Relaxed structures from a DFT study of interstitial H near the interface of Al2O3 on 4H-SiC(0001)

They can include metastable forms and reference structures, such as a clean host or a free molecule. Learned potentials proposed many of the starting structures, and made any amorphous part.

A periodic cell (Al50C75H5O81Si75, charge +1), relaxed in r2SCAN:
286
Lattice="11.0974 0 0 -0.4268 11.0892 0 0.2194 0.2714 24.2736" pbc="T T T"
C 8.169 0.789 0.111
C 10.321 3.077 0.246
C 7.302 3.735 0.223
C 4.268 4.433 0.181
C 6.486 6.651 0.212
C 0.427 8.209 0.202
C 5.587 9.625 0.167
C 0.053 0.108 0.34
C 5.163 1.511 0.311
C 3.43 7.502 0.256
C 8.661 8.899 0.283
C 2.575 10.471 0.276
C 2.195 2.336 0.393
C 1.28 5.243 0.388
C 9.454 5.974 0.428
Si 6.476 0.261 0.803
Si 8.599 2.514 0.8
Si 5.594 3.263 0.849
Si 4.737 6.183 0.762
Si 6.883 8.393 0.802
Si 0.448 1.847 0.93
Si 7.725 5.443 0.903
Si 1.699 7.019 0.866
Si 3.92 9.201 0.885
Si 0.863 9.895 0.893
Si 8.991 10.676 0.86
Si 3.48 1.068 0.979
Si 2.626 4.056 1.014
Si 9.908 7.693 0.998
Si 10.698 4.742 1.07
C 6.465 0.294 2.72
C 8.594 2.517 2.728
C 4.734 6.224 2.701
C 6.899 8.434 2.716
C 3.466 1.056 2.822
C 0.487 1.811 2.807
C 5.595 3.266 2.751
C 7.728 5.468 2.787
C 1.749 6.971 2.772
C 9.88 7.703 2.848
C 3.886 9.201 2.762
C 0.91 9.924 2.78
C 9.018 10.666 2.757
C 2.611 4.027 2.854
C 10.713 4.743 2.894
Si 1.752 0.558 3.425
Si 9.863 1.301 3.404
Si 6.886 2.026 3.367
Si 3.907 2.788 3.437
Si 8.991 4.233 3.437
Si 6.014 4.994 3.388
Si 3.045 5.762 3.417
Si 8.156 7.201 3.41
Si 5.181 7.946 3.358
Si 2.185 8.692 3.412
Si 10.295 9.439 3.422
Si 7.311 10.159 3.378
Si 4.339 10.908 3.407
Si 0.906 3.516 3.477
Si 0.06 6.48 3.467
C 1.76 0.555 5.31
C 9.868 1.301 5.3
C 6.881 2.03 5.274
C 3.901 2.778 5.317
C 0.912 3.514 5.346
C 9.006 4.245 5.321
C 6.02 4.997 5.286
C 3.045 5.745 5.309
C 0.06 6.474 5.341
C 8.159 7.21 5.302
C 5.176 7.949 5.268
C 2.191 8.689 5.304
C 10.299 9.439 5.307
C 7.31 10.161 5.278
C 4.326 10.906 5.294
Si 6.46 0.304 5.911
Si 3.471 1.048 5.925
Si 0.481 1.784 5.94
Si 8.58 2.522 5.929
Si 5.613 3.271 5.919
Si 2.623 4.015 5.941
Si 7.728 5.487 5.926
Si 4.753 6.232 5.925
Si 1.767 6.967 5.949
Si 9.868 7.711 5.932
Si 6.878 8.442 5.919
Si 3.901 9.18 5.922
Si 0.911 9.918 5.933
Si 9.013 10.663 5.92
Si 10.72 4.745 5.951
C 6.452 0.301 7.798
C 3.472 1.05 7.807
C 0.487 1.781 7.821
C 8.579 2.523 7.817
C 5.618 3.275 7.807
C 2.624 4.01 7.825
C 10.723 4.742 7.831
C 7.741 5.492 7.809
C 4.756 6.231 7.815
C 1.767 6.958 7.833
C 9.872 7.712 7.81
C 6.876 8.442 7.81
C 3.898 9.181 7.818
C 0.916 9.911 7.817
C 9.013 10.662 7.804
Si 8.148 0.792 8.434
Si 5.184 1.546 8.422
Si 2.199 2.282 8.444
Si 10.291 3.007 8.438
Si 4.336 4.503 8.44
Si 9.446 5.992 8.448
Si 8.583 8.936 8.44
Si 2.619 10.419 8.448
Si 10.73 11.139 8.434
Si 7.32 3.782 8.454
Si 1.337 5.231 8.461
Si 6.465 6.714 8.457
Si 3.474 7.457 8.456
Si 0.482 8.186 8.456
Si 5.604 9.67 8.461
C 8.129 0.783 10.329
C 5.185 1.558 10.295
C 10.281 2.992 10.32
C 4.337 4.495 10.337
C 9.464 6.006 10.321
C 6.473 6.707 10.347
C 8.58 8.939 10.319
C 10.734 11.125 10.318
C 2.205 2.287 10.354
C 7.332 3.799 10.373
C 1.337 5.214 10.368
C 3.466 7.452 10.357
C 0.493 8.177 10.358
C 5.596 9.667 10.376
C 2.621 10.432 10.352
Si 0.484 1.768 10.902
Si 8.566 2.501 10.887
Si 5.63 3.273 10.916
Si 2.633 4.009 10.94
Si 10.699 4.732 10.945
Si 9.005 10.656 10.899
Si 6.418 0.31 10.975
Si 3.495 1.072 10.951
Si 7.794 5.541 11.032
Si 4.771 6.225 10.951
Si 1.761 6.928 10.964
Si 9.866 7.727 10.96
Si 6.881 8.426 11
Si 3.887 9.176 10.955
Si 0.919 9.904 10.951
H 0.517 1.712 12.379
H 4.732 6.193 12.445
O 10.589 4.667 12.53
O 9.081 10.723 12.54
O 6.21 0.405 12.62
O 3.632 1.163 12.632
O 8.443 2.414 12.55
O 5.619 3.192 12.593
O 2.787 4.02 12.625
O 1.852 6.885 12.633
O 9.755 7.897 12.618
O 6.912 8.282 12.6
O 3.763 9.272 12.614
O 0.921 9.749 12.607
O 8.012 5.689 12.673
Al 4.039 2.912 13.534
Al 8.106 7.406 13.547
Al 4.272 10.863 13.49
Al 9.339 4.105 13.634
Al 2.082 8.51 13.635
Al 9.554 1.047 13.74
Al 6.903 2.291 13.705
Al 10.126 9.438 13.675
Al 2.573 5.438 13.906
O 10.316 2.622 14.118
O 10.429 11.106 14.45
O 7.968 1.004 14.613
O 5.105 1.888 14.616
O 7.714 3.73 14.555
O 8.684 8.874 14.612
O 2.754 10.141 14.607
O 3.938 4.382 14.725
O 2.928 7.102 14.716
O 0.513 8.822 14.738
Al 1.072 10.973 14.788
O 1.969 1.616 14.916
O 1.272 4.558 14.925
Al 0.707 2.816 14.999
O 9.74 5.232 15.033
O 5.206 10.405 15.119
O 7.576 6.795 15.237
Al 7.895 5.094 15.67
Al 6.707 11.15 15.791
Al 0.134 5.498 15.93
Al 3.867 9.587 16.04
Al 4.741 1.38 16.248
Al 8.127 8.321 16.197
Al 4.422 4.393 16.413
Al 2.86 7.155 16.474
Al 0.419 8.613 16.536
O 10.944 2.448 16.608
O 0.997 6.892 16.563
O 0.595 10.629 16.615
O 6.205 4.374 16.75
O 6.398 1.366 16.885
O 4.544 7.995 16.851
O 2.322 8.878 16.863
O 7.411 9.98 16.916
O 9.737 8.352 17.038
O 3.528 11.089 17.01
O 4.05 2.771 17.142
O 8.803 4.958 17.26
O 3.242 5.532 17.263
Al 0.358 1.006 17.395
O 0.314 4.745 17.604
Al 6.813 2.936 17.685
Al 10.013 3.59 17.727
O 7.285 7.4 17.764
Al 1.991 10.48 17.792
O 8.495 2.625 18.071
O 1.879 1.127 18.304
Al 5.606 7.745 18.252
Al 1.848 5.197 18.399
Al 8.452 6.218 18.375
O 10.144 0.38 18.502
Al 3.288 2.151 18.609
O 0.505 8.956 18.661
Al 7.185 10.264 18.702
Al 9.907 8.533 18.802
O 5.605 9.446 18.945
H 10.039 10.802 19.126
O 2.344 3.581 19.197
O 10.551 2.782 19.291
O 9.793 6.878 19.314
O 2.64 10.03 19.335
O 6.067 3.407 19.355
O 7.443 0.76 19.539
O 4.58 1.148 19.488
Al 9.082 1.627 19.458
O 8.435 9.301 19.528
O 5.316 6.431 19.55
O 1.703 6.462 19.683
Al 4.294 10.404 19.688
O 8.015 5.336 19.811
Al 1.808 8.414 19.823
Al 6.34 5.044 20.007
Al 0.967 2.908 20.124
Al 5.82 2.04 20.5
O 3.471 8.208 20.521
Al 9.397 6.166 20.94
O 1.481 1.414 21.014
Al 4.404 6.93 21.119
O 10.279 9.799 21.111
O 9.608 1.222 21.211
O 0.664 4.225 21.216
Al 1.473 5.854 21.442
Al 8.596 9.194 21.41
O 1.418 8.958 21.526
O 4.534 10.354 21.452
Al 11.144 0.361 21.581
O 4.362 2.576 21.603
O 3.391 5.503 21.618
O 8.278 7.385 21.61
O 10.959 6.853 21.697
O 7.161 2.324 21.776
O 6.391 5.131 21.831
O 5.756 7.897 21.845
O 7.304 10.346 21.908
O 9.226 4.651 22.038
Al 3.043 9.346 22.044
Al 2.918 1.465 22.147
Al 8.238 0.94 22.378
Al 7.618 3.939 22.543
Al -0.009 8.533 22.525
Al 5.787 9.605 22.478
Al 3.9 4.093 22.637
Al 6.902 6.796 22.557
Al 10.843 4.208 22.773
O 2.727 10.964 23.011
O 3.547 8.018 23.084
O 9.336 9.095 23.144
O 0.448 0.51 23.2
O 2.558 2.85 23.186
O 1.2 5.306 23.232
H 5.354 1.774 23.491
H 9.738 6.301 23.614

A periodic cell (Al50C75H5O81Si75, charge +1), relaxed in r2SCAN:
286
Lattice="11.0974 0 0 -0.4268 11.0892 0 0.2194 0.2714 24.2736" pbc="T T T"
C 8.173 0.784 0.128
C 10.325 3.062 0.24
C 7.311 3.734 0.232
C 4.277 4.421 0.182
C 6.488 6.642 0.226
C 8.707 8.899 0.221
C 5.591 9.62 0.164
C 0.065 0.084 0.296
C 5.173 1.504 0.317
C 3.43 7.494 0.268
C 0.455 8.175 0.257
C 2.586 10.461 0.279
C 2.207 2.32 0.383
C 1.292 5.217 0.391
C 9.46 5.962 0.435
Si 6.482 0.254 0.807
Si 8.603 2.507 0.802
Si 4.741 6.173 0.763
Si 6.899 8.389 0.767
Si 9.006 10.671 0.839
Si 0.458 1.827 0.904
Si 5.604 3.255 0.851
Si 7.728 5.436 0.912
Si 1.72 6.987 0.896
Si 3.928 9.192 0.886
Si 0.877 9.886 0.892
Si 3.49 1.058 0.98
Si 2.637 4.036 1.011
Si 9.914 7.678 1.001
Si 10.705 4.723 1.065
C 6.468 0.284 2.725
C 8.599 2.508 2.732
C 4.736 6.213 2.705
C 6.914 8.429 2.698
C 9.026 10.652 2.744
C 3.471 1.046 2.825
C 0.492 1.793 2.792
C 5.6 3.256 2.755
C 7.732 5.46 2.796
C 1.755 6.952 2.792
C 9.88 7.694 2.848
C 3.891 9.191 2.765
C 0.915 9.914 2.78
C 2.618 4.012 2.856
C 10.717 4.729 2.893
Si 5.189 7.937 3.349
Si 1.757 0.547 3.424
Si 9.868 1.289 3.395
Si 6.891 2.016 3.368
Si 3.912 2.776 3.438
Si 8.995 4.222 3.438
Si 6.017 4.984 3.39
Si 3.051 5.745 3.425
Si 8.159 7.193 3.409
Si 2.191 8.68 3.414
Si 10.3 9.43 3.42
Si 7.318 10.15 3.371
Si 4.343 10.898 3.409
Si 0.91 3.5 3.47
Si 0.061 6.465 3.469
C 1.761 0.546 5.312
C 9.871 1.289 5.296
C 6.883 2.019 5.277
C 3.902 2.767 5.321
C 0.913 3.501 5.343
C 9.008 4.235 5.323
C 6.021 4.987 5.29
C 3.047 5.733 5.317
C 0.059 6.463 5.343
C 8.16 7.203 5.302
C 5.18 7.941 5.266
C 2.192 8.679 5.308
C 10.302 9.429 5.308
C 7.312 10.152 5.276
C 4.327 10.896 5.298
Si 6.46 0.294 5.911
Si 3.472 1.038 5.928
Si 0.481 1.773 5.94
Si 8.582 2.511 5.926
Si 5.614 3.26 5.919
Si 2.623 4.003 5.942
Si 7.73 5.478 5.923
Si 4.755 6.223 5.925
Si 9.869 7.702 5.932
Si 6.879 8.433 5.918
Si 3.902 9.171 5.923
Si 0.913 9.909 5.936
Si 9.014 10.653 5.919
Si 10.72 4.732 5.951
Si 1.767 6.958 5.95
C 6.447 0.291 7.8
C 3.469 1.042 7.812
C 0.484 1.772 7.826
C 8.579 2.512 7.816
C 5.616 3.265 7.808
C 2.621 4 7.827
C 10.722 4.731 7.834
C 7.741 5.485 7.806
C 4.754 6.223 7.817
C 1.764 6.951 7.838
C 9.872 7.704 7.812
C 6.874 8.432 7.811
C 3.895 9.173 7.823
C 0.915 9.904 7.825
C 9.011 10.653 7.806
Si 8.142 0.781 8.431
Si 5.179 1.536 8.427
Si 2.197 2.274 8.448
Si 10.288 2.997 8.444
Si 7.32 3.774 8.443
Si 4.333 4.495 8.437
Si 9.445 5.984 8.445
Si 8.58 8.925 8.438
Si 10.726 11.13 8.439
Si 1.335 5.223 8.46
Si 6.465 6.704 8.456
Si 3.471 7.449 8.458
Si 0.479 8.18 8.463
Si 5.601 9.659 8.463
Si 2.617 10.415 8.458
C 8.114 0.77 10.323
C 5.176 1.552 10.306
C 10.271 2.983 10.335
C 4.332 4.489 10.335
C 9.462 6 10.319
C 6.472 6.693 10.349
C 8.573 8.928 10.318
C 10.725 11.118 10.328
C 2.199 2.284 10.36
C 7.331 3.793 10.354
C 1.334 5.209 10.367
C 3.461 7.444 10.36
C 0.488 8.175 10.372
C 5.588 9.651 10.38
C 2.617 10.433 10.37
Si 0.479 1.762 10.909
Si 8.545 2.487 10.884
Si 5.634 3.271 10.899
Si 2.628 4.006 10.941
Si 10.697 4.729 10.946
Si 8.989 10.647 10.891
Si 6.402 0.294 10.984
Si 3.485 1.079 10.977
Si 7.795 5.525 11.02
Si 4.767 6.217 10.95
Si 1.756 6.922 10.965
Si 9.858 7.721 10.967
Si 6.876 8.412 11.003
Si 3.879 9.167 10.963
Si 0.913 9.903 10.967
H 0.542 1.695 12.386
H 4.729 6.185 12.445
O 8.367 2.392 12.535
O 10.599 4.693 12.532
O 9.03 10.707 12.533
O 6.16 0.362 12.62
O 5.645 3.224 12.578
O 2.786 4.032 12.632
O 1.849 6.882 12.637
O 9.733 7.89 12.627
O 6.906 8.249 12.602
O 3.741 9.255 12.626
O 0.92 9.759 12.628
O 3.604 1.198 12.672
O 8.034 5.64 12.671
Al 4.109 3.013 13.52
Al 4.233 10.855 13.494
Al 9.275 4.196 13.601
Al 8.088 7.388 13.577
Al 2.092 8.501 13.64
Al 9.492 1.049 13.715
Al 6.897 2.339 13.745
Al 10.046 9.43 13.68
Al 2.552 5.478 13.909
O 10.245 2.642 14.016
O 10.362 11.101 14.432
O 7.929 1.018 14.613
O 5.108 1.987 14.642
O 7.703 3.763 14.573
O 8.658 8.855 14.641
O 2.724 10.156 14.607
O 3.932 4.44 14.722
O 2.904 7.129 14.728
O 0.481 8.863 14.765
Al 0.977 10.791 14.772
Al 0.568 2.938 14.919
O 1.248 4.599 14.918
O 9.738 5.24 15.03
O 1.68 1.554 15.231
O 7.561 6.784 15.234
O 5.135 10.507 15.155
Al 7.882 5.107 15.731
Al 6.693 11.164 15.81
Al 0.098 5.509 15.985
Al 3.826 9.628 16.093
Al 8.097 8.335 16.247
Al 4.76 1.366 16.254
Al 4.427 4.426 16.414
O 10.833 2.573 16.547
Al 2.844 7.185 16.492
O 0.966 6.911 16.566
Al 0.36 8.617 16.612
O 0.546 10.598 16.63
Al 0.807 1.256 16.84
O 6.212 4.407 16.751
O 6.407 1.385 16.913
O 4.531 8.038 16.862
O 2.301 8.892 16.872
O 7.346 9.965 16.899
O 3.461 11.125 17.036
O 4.065 2.792 17.124
O 9.689 8.392 17.151
O 8.864 5.055 17.286
O 3.231 5.552 17.26
Al 6.755 2.975 17.724
O 0.324 4.752 17.652
O 7.259 7.383 17.719
Al 9.986 3.61 17.78
Al 1.9 10.448 17.871
O 1.874 1.185 18.24
O 8.424 2.744 18.156
Al 5.635 7.841 18.258
Al 1.86 5.198 18.422
Al 8.528 6.35 18.393
O 9.507 0.223 18.58
Al 3.309 2.175 18.601
O 0.544 8.982 18.635
Al 7.275 10.39 18.718
O 5.606 9.549 18.912
Al 9.897 8.719 18.969
O 2.351 3.585 19.198
O 10.538 2.709 19.28
H 9.603 10.877 19.28
O 6.031 3.473 19.374
O 9.833 7 19.401
O 2.65 10.039 19.381
O 4.547 1.199 19.488
Al 8.991 1.693 19.507
O 5.322 6.499 19.558
O 8.192 9.121 19.581
O 7.249 0.893 19.668
O 1.697 6.453 19.7
Al 4.308 10.484 19.669
O 8.042 5.428 19.808
Al 1.77 8.42 19.858
Al 6.366 5.108 19.995
Al 0.963 2.861 20.087
Al 5.887 2.029 20.476
O 3.373 8.174 20.613
O 10.153 9.881 20.744
O 1.502 1.383 20.988
Al 9.405 6.194 20.966
Al 4.398 6.932 21.118
O 9.601 1.258 21.243
O 0.681 4.179 21.204
Al 1.512 5.796 21.44
Al 8.563 9.18 21.385
O 4.512 10.346 21.442
Al 11.139 0.319 21.509
O 1.312 9.072 21.548
O 4.399 2.554 21.62
O 3.415 5.476 21.615
O 11.011 6.82 21.741
O 8.303 7.378 21.719
O 7.182 2.367 21.822
O 6.407 5.154 21.829
O 5.733 7.903 21.873
O 9.246 4.657 22.038
Al 3.004 9.355 22.048
O 7.317 10.355 21.951
Al 2.947 1.454 22.12
Al 8.243 0.963 22.397
Al 5.777 9.626 22.466
Al 7.632 3.963 22.55
Al 3.932 4.063 22.629
Al 6.884 6.799 22.576
Al 0.069 8.403 22.642
Al 10.856 4.173 22.755
O 2.734 10.967 23.024
O 0.424 0.433 23.146
O 3.483 8.015 23.106
O 9.466 9.15 23.058
O 2.574 2.827 23.179
O 1.223 5.263 23.235
H 5.362 1.769 23.497
H 9.722 6.273 23.621

A periodic cell (Al50C75H5O81Si75, net moment 1 μB), relaxed in r2SCAN:
286
Lattice="11.0974 0 0 -0.4268 11.0892 0 0.2194 0.2714 24.2736" pbc="T T T"
C 8.181 0.781 0.122
C 0.068 0.106 0.178
C 10.329 3.076 0.207
C 7.318 3.739 0.208
C 4.302 4.462 0.188
C 6.482 6.658 0.227
C 0.418 8.191 0.178
C 5.575 9.628 0.194
C 2.578 10.507 0.24
C 5.192 1.518 0.331
C 2.257 2.35 0.325
C 3.419 7.538 0.279
C 8.665 8.904 0.265
C 1.292 5.227 0.351
C 9.455 5.969 0.42
Si 6.493 0.255 0.819
Si 0.49 1.845 0.831
Si 8.612 2.51 0.783
Si 4.746 6.199 0.781
Si 6.885 8.394 0.805
Si 0.873 9.876 0.836
Si 9.006 10.666 0.839
Si 5.621 3.275 0.853
Si 7.729 5.44 0.901
Si 1.697 7.01 0.854
Si 3.922 9.216 0.919
Si 3.504 1.08 0.982
Si 2.659 4.06 0.986
Si 10.706 4.728 1.042
Si 9.906 7.684 0.983
C 6.473 0.295 2.733
C 0.501 1.799 2.74
C 8.601 2.519 2.718
C 4.733 6.233 2.714
C 6.902 8.437 2.721
C 0.91 9.926 2.736
C 9.034 10.667 2.737
C 3.477 1.058 2.822
C 5.605 3.271 2.756
C 2.62 4.026 2.835
C 7.73 5.469 2.788
C 1.747 6.965 2.764
C 9.879 7.7 2.836
C 3.885 9.211 2.784
C 10.717 4.737 2.873
Si 1.758 0.556 3.402
Si 9.877 1.303 3.378
Si 6.896 2.028 3.371
Si 3.914 2.79 3.436
Si 0.913 3.507 3.447
Si 8.996 4.231 3.43
Si 6.018 4.997 3.396
Si 3.045 5.758 3.417
Si 8.157 7.199 3.412
Si 5.184 7.949 3.373
Si 2.182 8.69 3.404
Si 10.3 9.435 3.408
Si 7.321 10.16 3.379
Si 4.347 10.913 3.422
Si 0.058 6.472 3.457
C 1.756 0.553 5.293
C 9.871 1.302 5.282
C 6.881 2.031 5.277
C 3.899 2.778 5.316
C 0.91 3.506 5.325
C 9.004 4.245 5.315
C 6.016 4.998 5.292
C 3.041 5.742 5.308
C 0.055 6.469 5.331
C 8.155 7.208 5.301
C 5.173 7.95 5.277
C 2.183 8.688 5.296
C 10.298 9.437 5.295
C 7.312 10.162 5.277
C 4.325 10.908 5.303
Si 6.459 0.306 5.92
Si 3.465 1.048 5.929
Si 0.478 1.782 5.934
Si 8.579 2.522 5.93
Si 5.609 3.271 5.928
Si 2.617 4.012 5.943
Si 10.718 4.739 5.946
Si 7.725 5.484 5.933
Si 4.746 6.23 5.935
Si 1.76 6.965 5.949
Si 9.864 7.709 5.93
Si 6.877 8.443 5.926
Si 3.894 9.18 5.929
Si 0.905 9.918 5.931
Si 9.014 10.666 5.918
C 6.444 0.301 7.802
C 3.46 1.047 7.809
C 0.478 1.779 7.816
C 8.568 2.523 7.817
C 5.606 3.273 7.812
C 2.614 4.006 7.826
C 10.716 4.738 7.824
C 7.73 5.488 7.812
C 4.744 6.227 7.822
C 1.758 6.954 7.829
C 9.862 7.71 7.803
C 6.868 8.441 7.811
C 3.887 9.178 7.82
C 0.906 9.908 7.811
C 9.007 10.664 7.8
Si 8.139 0.793 8.445
Si 5.172 1.545 8.435
Si 10.28 3.005 8.442
Si 9.435 5.989 8.45
Si 8.575 8.938 8.445
Si 10.721 11.136 8.441
Si 2.187 2.28 8.454
Si 7.303 3.779 8.472
Si 4.323 4.499 8.46
Si 1.326 5.227 8.469
Si 6.455 6.714 8.466
Si 3.462 7.455 8.468
Si 0.471 8.181 8.455
Si 5.593 9.67 8.471
Si 2.605 10.415 8.457
C 8.115 0.785 10.336
C 5.164 1.554 10.303
C 10.264 2.99 10.318
C 9.447 6.002 10.317
C 6.457 6.708 10.349
C 0.475 8.164 10.342
C 8.569 8.943 10.318
C 10.723 11.12 10.323
C 2.19 2.284 10.359
C 7.301 3.796 10.39
C 4.317 4.491 10.356
C 1.32 5.208 10.371
C 3.451 7.45 10.364
C 5.581 9.666 10.377
C 2.6 10.421 10.354
Si 0.467 1.766 10.911
Si 8.547 2.506 10.907
Si 8.993 10.659 10.923
Si 6.401 0.309 10.99
Si 3.475 1.059 10.959
Si 5.596 3.262 10.974
Si 2.612 4.005 10.972
Si 10.679 4.729 10.953
Si 7.775 5.542 11.043
Si 4.756 6.224 10.965
Si 1.744 6.923 10.978
Si 9.851 7.723 10.966
Si 6.87 8.429 11.006
Si 3.873 9.175 10.98
Si 0.9 9.879 10.96
H 0.491 1.728 12.385
O 10.554 4.66 12.533
H 4.73 6.2 12.456
O 6.189 0.405 12.624
O 3.595 1.128 12.627
O 8.425 2.439 12.561
O 5.546 3.154 12.642
O 2.739 4.009 12.649
O 1.82 6.876 12.634
O 9.745 7.892 12.613
O 6.913 8.296 12.6
O 3.758 9.281 12.625
O 0.88 9.669 12.6
O 9.07 10.74 12.553
O 7.989 5.703 12.671
Al 4.258 10.866 13.526
Al 3.877 2.808 13.65
Al 8.109 7.434 13.568
Al 6.876 2.313 13.73
Al 9.312 4.118 13.667
Al 2.002 8.486 13.689
Al 10.198 9.419 13.71
Al 9.57 1.045 13.771
Al 2.546 5.413 13.957
O 10.301 2.637 14.154
O 10.528 11.132 14.388
O 7.956 1.011 14.603
O 7.69 3.75 14.573
O 8.716 8.901 14.618
O 2.707 10.181 14.604
O 5.028 1.813 14.674
O 2.892 7.09 14.715
O 2.064 1.787 14.793
O 3.866 4.326 14.786
O 0.468 8.685 14.779
Al 1.136 11.144 14.873
O 1.211 4.603 14.954
O 9.692 5.281 15.032
Al 0.685 2.853 15.066
O 5.208 10.344 15.079
O 7.561 6.835 15.224
Al 7.829 5.132 15.707
Al 6.663 11.156 15.765
Al 0.069 5.56 15.938
Al 3.866 9.606 16.045
Al 8.144 8.373 16.216
Al 4.718 1.439 16.38
Al 4.377 4.376 16.484
Al 2.882 7.186 16.473
O 10.982 2.382 16.635
Al 0.404 8.631 16.619
O 0.617 10.689 16.591
O 6.187 4.382 16.715
O 1.018 6.875 16.679
O 4.56 8.008 16.808
O 2.334 8.894 16.838
O 6.42 1.389 16.878
O 7.357 9.992 16.886
O 3.552 11.08 17.024
O 9.715 8.429 17.127
O 3.246 5.588 17.246
O 4.061 2.791 17.306
O 8.74 4.979 17.292
Al 0.256 0.942 17.596
O 0.173 4.789 17.584
Al 6.882 2.974 17.652
Al 10.011 3.535 17.731
O 7.302 7.42 17.71
Al 1.978 10.501 17.827
O 8.541 2.567 18.077
Al 5.647 7.784 18.187
O 1.904 1.133 18.277
Al 1.743 5.308 18.283
Al 8.613 6.394 18.338
O 9.62 11.188 18.489
O 0.566 9.056 18.605
Al 7.142 10.311 18.664
Al 3.234 2.194 18.872
O 5.56 9.471 18.899
O 2.224 3.748 18.996
Al 9.884 8.98 18.954
O 10.648 2.595 19.239
O 6.224 3.458 19.326
O 2.704 10.014 19.343
Al 9.185 1.422 19.396
O 9.81 7.159 19.381
O 4.737 1.183 19.503
O 5.372 6.451 19.495
O 7.4 0.792 19.562
O 8.169 9.256 19.591
O 1.661 6.496 19.66
Al 4.327 10.487 19.656
O 8.128 5.463 19.778
Al 1.776 8.443 19.81
Al 6.465 5.094 19.942
Al 1.08 2.876 20.065
H 0.902 0.595 20.361
Al 6.086 2.022 20.404
O 2.509 1.974 20.633
O 3.369 8.143 20.614
Al 9.426 6.235 20.9
Al 4.426 6.896 20.996
O 10.139 9.441 20.98
O 9.552 1.006 21.189
O 0.67 4.165 21.188
Al 1.52 5.784 21.367
Al 8.428 9.098 21.386
O 4.494 10.336 21.442
Al 10.603 11.128 21.405
O 1.344 9.073 21.527
O 3.448 5.483 21.584
O 4.786 2.662 21.716
O 11.01 6.771 21.731
O 8.267 7.328 21.719
O 7.335 2.325 21.774
O 6.428 5.117 21.794
O 5.717 7.85 21.849
O 9.25 4.674 22.022
Al 2.998 9.361 22.014
O 7.224 10.298 21.985
Al 3.366 1.541 22.055
Al 8.251 0.882 22.379
Al 7.675 3.931 22.507
Al -0.055 8.455 22.465
Al 5.699 9.561 22.5
Al 4.082 4.12 22.596
Al 6.859 6.748 22.571
Al 10.852 4.211 22.714
O 0.392 0.41 23.046
O 2.785 11.019 23.025
O 3.559 8.133 23.147
O 9.323 9.129 23.132
O 2.751 2.815 23.155
O 1.254 5.245 23.213
H 5.423 1.803 23.511
H 9.717 6.281 23.605
